First-principles data

* amorphous Ga2O3, O atom (neighbours Ga at 1.89 Å (which has 4 O), Ga at 1.97 Å (4 O), Ga at 2.02 Å (4 O); 2.01 Å from the defect) at an O vacancy (charge +1; the missing O was bonded to 3 Ga; nearest metals Ga at 1.9 Å, Ga at 2.2 Å, Ga at 3.1 Å, Ga at 3.1 Å and Ga at 3.2 Å): LAK on r²SCAN geometries (remark: a learned potential made the glass; this form is never the stable one in HSE06) s-orbital spin population in the atom's PAW sphere 0.012 electrons, p-orbital spin population in the atom's PAW sphere 0.077 electrons
* silicon (110) surface with one Si–H bond per top-layer atom, reaction Si-H* + Si2Cl6 → Si-Si(SiCl3)Cl2* + HCl (ligand exchange on a hydrogen-ended surface; SiCl3 = trichlorosilyl), cell area 1.25 nm²: transition-state theory on HSE06-D3(BJ)//r²SCAN+rVV10 with a ωB97M-V cluster correction (remark: not checked against measurements) common logarithm of the rate coefficient in s⁻¹ for reaction from the adsorbed state at T = 300 °C -11.5, common logarithm of the rate coefficient in s⁻¹ for reaction from the adsorbed state at T = 400 °C -7.9
* α-cristobalite SiO₂(101) slab bearing 4.9 single silanols (≡Si-OH) per square nanometer of surface, band of the O-H stretch of weakly hydrogen-bonded OH bonded to Si (the higher in wavenumber of 2 such; 2 modes per cell) at the reacting site before the step O-HfCl3* + O → O-HfOCl2* + Cl (earlier: HfCl4 binds at O-H and loses Cl as HCl), 1.6 nm² surface cell: r²SCAN+rVV10 (remark: such values missed their lab check in r2SCAN+rVV10) lowest harmonic normal-mode frequency within the band 3776 cm^-1, highest harmonic frequency in the band 3783 cm^-1
* zircon-type hafnium(IV) silicate, lead substituting for hafnium: r²SCAN with HSE06 band edges (remark: spin-orbit coupling matters here, and is left out; may be too deep; a charge may not be stable; the host's gap may be too narrow) ε(-1/0) − Ev 3.54 eV, Ec − ε(-1/0) 3.71 eV, ε(-2/-1) − Ev 3.69 eV, Ec − ε(-2/-1) 3.55 eV